1. Mg3Zn3S2Se4 in Cm: MACE-MPA-0 (machine-learned potential) volume 24.2 Å³/atom
2. Mn2Pt5Co in P3m1, +3% biaxial strain in the (0001) plane, other dimensions held: PBEsol mean distance to the nearest neighbour 2.640 Å, shortest distance from Co to its first shell of neighbours 2.526 Å, longest distance from Co to its first shell of neighbours 2.815 Å
3. AuCu2Hg in I-4m2: PET-MAD-S 1.6 (machine-learned potential) volume 15.4 Å³/atom
4. GaAsS4 in I-4: SCAN+rVV10 volume 23.3 Å³/atom
5. Sn2LaTaO6 in R-3: PBEsol calculated band gap 2.31 eV
6. Al2Se3 in Pna21, at 6 GPa: PBE0 calculated band gap 2.40 eV [measured: Al2Se3 (wurtzite, P63mc) at ambient pressure: band gap 3.1 eV (298 K)]
7. CdHg3Zn4S8 in P3m1: r²SCAN bulk modulus 66 GPa
8. CsLiGeF6 in P312: PBE0 volume 17.0 Å³/atom
9. HfTa2WO10 in P4, at 10 GPa: PBEsol electron effective mass 2.56 m_e
10. Tl2O in R-3m, +1.5% uniaxial strain along [11-20], other dimensions held: LDA calculated smallest direct gap 0.294 eV
11. Ga4Al4P5As3 in Pmm2, at 4 GPa: PBE0 calculated band gap 2.65 eV
12. PbPtO3 in Cmcm: HSE06 calculated smallest direct gap 1.748 eV
13. Mg3OSe2 in Immm: PBEsol electron effective mass 0.17 m_e
14. 4H-Ag in P63/mmc, -3% uniaxial strain along [0001]: mBEEF density of states within about 0.2 eV of the Fermi level 0.269 states/eV per atom, mean Fermi velocity 14.12 10⁵ m/s
15. SnPt2MoSe8 in P2/m: r2SCAN+rVV10 volume 22.7 Å³/atom
16. Hf4InGa in Cmmm, +1.2% uniaxial strain along [010]: r²SCAN density of states within about 0.2 eV of the Fermi level 0.356 states/eV per atom, energy relative to the unstrained cell 0.538 meV/atom, uniaxial stress, positive in tension 0.541 GPa
17. Ba3PbO4 in Cmmm: HSE06 volume 20.2 Å³/atom
18. Co2Pt2Ni3 in C2/m: HSE06 (remark: doubtful: it relaxed to a cell whose proportions differ from the given one's by over 8%) lowest optical phonon at the zone centre (negative if imaginary) -190.0 cm⁻¹
19. HoCsSe2 in R-3m: PET-OMat-S (machine-learned potential) bulk modulus 35 GPa
20. Pt2AgS4 in P2/m: r2SCANh calculated smallest direct gap 1.504 eV
21. 2H-BaNiO3 in P63/mmc: vdW-DF3-opt2 (remark: doubtful) hole mass (harmonic mean over directions) 2.186 m_e
22. Ag2Cu4Pt in Imm2, +3.6% uniaxial strain along [100]: r²SCAN density of states within about 0.2 eV of the Fermi level 0.297 states/eV per atom, energy relative to the unstrained cell 4.048 meV/atom, uniaxial stress, positive in tension 1.902 GPa
23. HfZr2Ru4Ge2Si2 in Immm: HISS calculated band gap 0.00 eV
24. Cs2CaPbBr6 in Fm-3m: PET-OMAD-S (machine-learned potential) formation energy -1.74 eV/atom
25. LiTlTiF6 in P312, +3% biaxial strain in the (0001) plane: HSE06 strain normal to the (0001) plane -2.341 %
26. Ba2SrS3 in P-3m1: LDA hole mass (harmonic mean over directions) 0.498 m_e
27. PbSi3C2Ge2 in P-4m2: r²SCAN density 5.699 g/cm³, mean distance to the nearest neighbour 2.184 Å, lattice constant a 3.120 Å, lattice constant c 13.79 Å, mean distance from the Pb site to its 8 nearest neighbours 3.194 Å
28. LaScRu2O6 in R3: HSE03 magnetic moment 0.20 μB/atom
29. Ta2Cu3 in I4/mmm: r²SCAN formation energy 0.13 eV/atom
30. UWN4 in P4/mmm, +1.5% biaxial strain in the (001) plane, other dimensions held: HSE12 density of states within about 0.2 eV of the Fermi level 0.092 states/eV per atom, energy relative to the unstrained cell 12.37 meV/atom, mean in-plane stress, positive in tension 12.06 GPa
31. Fe2Ni9Pb in P4/mmm: PBEsol+DMFT largest lasting moment of a d shell in the paramagnet 2.560 μB, largest instantaneous moment of a d shell 2.774 μB
32. Ga5Al3Se7S in P3m1: PET-OMat-S+D3(BJ) (machine-learned potential) volume 24.1 Å³/atom